DFT results

r2SCAN meta-GGA run on Sc-Ni-Ga compound Sc3Ni2Ga3 in P-62m, hexagonal finished: gallium 4p occupation number per atom = 2.4, Ga 4p-band center vs. EF (occupied states) = -2.68 eV
r2SCAN meta-GGA run on La-Pt-Al compound La3Pt2Al9 in Immm, orthorhombic finished: lanthanum 5d occupation number per atom = 2.4, La 5d-band center vs. EF (occupied states) = -2.16 eV, lanthanum 4f occupation number per atom = 0.1, La 4f-band center vs. EF (occupied states) = -1.70 eV, platinum 5d occupation number per atom = 9.0, Pt 5d-band center vs. EF (occupied states) = -3.88 eV